Lu3ScO6 (R-3) by DFT (PBEsol) → ρ 8.38 g/cm3
Cs2NiO3 (Cmcm) by DFT (r2SCAN) → ρ 4.65 g/cm3, E_coh 3.64 eV/atom